Calculated properties

Experimentally, MgS (B1, Fm-3m) has a refractive index of 2.271 (at 589 nm). Experimentally, MgS (rock salt, Fm-3m) has an electronic permittivity of 5.1. With PBEsol, we obtain for NiAs-type MgS (P63/mmc) a lowest optical-branch frequency at the BZ center (negative for an imaginary mode) of 173.6 cm⁻¹, an orientationally averaged electronic relative permittivity ε<sub>r</sub>,∞ of 5.576, a static refractive index n(0) averaged over directions of 2.361 and a Δn (n<sub>e</sub> − n<sub>o</sub>) of 0.009.